compound  symmetry  case  functional  B0 [GPa]
PdFe7  #139  -  DFT-r2SCAN  180
HfLa2SrO6  #148  -  DFT-HSE06  100
BiCa2SbO6  #12  -  SevenNet-l3i5 (machine-learned potential)  128
Sn2Te  #194  -  PET-OMat-S (machine-learned potential)  40
MoTaNb2  #225  -  BLYP  185
barium ruthenate (BaRuO3)  #11  fixed SrRuO3 cell  MACE-MPA-0 (machine-learned potential)  175
barium titanium selenide (BaTiSe3)  #221  -  DFT-PBEsol  67
Mo2W3Ta2  #166  -  DFT-HSE06  284
FePdNi4  C2/m  -  MACE-MPA-0 (machine-learned potential)  191
sodium chromium disulfide (NaCrS2)  #164  fixed NaRhS2 cell  DFT-PBEsol  65
AlIr2Pt3  #65  -  DFT-r2SCAN  276
La2GeBr2  #166  -  PET-OMAD-S+D3(BJ) (machine-learned potential)  36
CuAg2SbTe4  #121  -  MACE-MPA-0 (machine-learned potential)  37
Ni5Pd5Co2  #12  -  SevenNet-0 (machine-learned potential)  189
Ru7GeSi6  #123  -  MACE-MPA-0 (machine-learned potential)  301
Al2MoTi3  #65  fixed Ti3MoGa2 cell  DFT-PBEsol  156